Computed values

We ran GGA-PBEsol on the band of the O-H stretch of weakly hydrogen-bonded OH bonded to Si (one mode per cell) at the reacting site before the step O-Ru(C5H5)* + H2O → O-Ru(OH)* + CpH (earlier: RuCp2 binds at O-H and loses Cp as CpH) on hydroxylated α-cristobalite SiO2(101) (single silanols, 4.9 OH/nm²) (supercell cross-section 1.6 nm²) and found that its average length of the stretching bonds is 0.984 angstrom.